Computed values

formula & symmetry & functional & result \\
\hline
Fe$_2$Pd$_2$PtRh & Pmc2$_1$, orthorhombic & r²SCAN & EFG tensor eigenvalue V$_{zz}$ for Pt -3.05 ×10²¹ V/m²; EFG asymmetry parameter η at the Pt site 0.69 \\
AgMgPt$_2$ & P4/mmm, tetragonal & r²SCAN & EFG tensor eigenvalue V$_{zz}$ for Pt 10.3 ×10²¹ V/m²; EFG asymmetry parameter η at the Pt site 0.89 \\
CuMg$_3$PtY$_3$Zn & P$\bar{6}$, hexagonal & r²SCAN & EFG tensor eigenvalue V$_{zz}$ for Pt 26.9 ×10²¹ V/m²; EFG asymmetry parameter η at the Pt site 0.00 \\
Ba5Cu2Ga & I4/mcm & r²SCAN & EFG tensor eigenvalue V$_{zz}$ for Ga 0.28 ×10²¹ V/m²; EFG asymmetry parameter η at the Ga site 0.00 \\
MgHgBr2 & R-3m & r2SCAN+rVV10 & EFG tensor eigenvalue V$_{zz}$ for Hg 3.23 ×10²¹ V/m²; EFG asymmetry parameter η at the Hg site 0.00 \\
BaCa$_2$MgNi & P4/mmm, tetragonal & r²SCAN & EFG tensor eigenvalue V$_{zz}$ for Ba 1.28 ×10²¹ V/m²; Ba quadrupolar coupling constant C$_Q$ (absolute value) 7.31 MHz; highest zero-field quadrupole resonance frequency of the Ba nuclei 3.66 MHz; EFG tensor eigenvalue V$_{zz}$ for Ca -4.15 ×10²¹ V/m²; EFG asymmetry parameter η at the Ca site 0.01 \\
Mn$_6$PtRu & P4/mmm, tetragonal & r²SCAN & EFG tensor eigenvalue V$_{zz}$ for Ru 0.44 ×10²¹ V/m²; EFG asymmetry parameter η at the Ru site 0.45; Ru quadrupolar coupling constant C$_Q$ (absolute value) 4.91 MHz; highest zero-field quadrupole resonance frequency of the Ru nuclei 1.42 MHz; EFG tensor eigenvalue V$_{zz}$ for Pt -7.16 ×10²¹ V/m²; EFG asymmetry parameter η at the Pt site 0.40 \\
Ga$_3$HfPt$_4$Sr$_2$ & P$\bar{4}$m2, tetragonal & r²SCAN & EFG tensor eigenvalue V$_{zz}$ for Hf 9.60 ×10²¹ V/m² \\
CaAuScSe3 & P21/m & r²SCAN & EFG tensor eigenvalue V$_{zz}$ for Au 19.6 ×10²¹ V/m²; EFG asymmetry parameter η at the Au site 0.14 \\
Al$_2$PdPt$_2$ & P4/mbm, tetragonal & r²SCAN & EFG tensor eigenvalue V$_{zz}$ for Pt -9.82 ×10²¹ V/m²; EFG asymmetry parameter η at the Pt site 0.89 \\
Al$_2$CPtTi$_3$ & Fd$\bar{3}$m, cubic & r²SCAN & EFG tensor eigenvalue V$_{zz}$ for Pt 2.55 ×10²¹ V/m²; EFG asymmetry parameter η at the Pt site 0.00 \\
Y2PtAu3Ga4 & P-4m2 & r²SCAN & EFG tensor eigenvalue V$_{zz}$ for Pt -5.67 ×10²¹ V/m²; EFG asymmetry parameter η at the Pt site 0.00 \\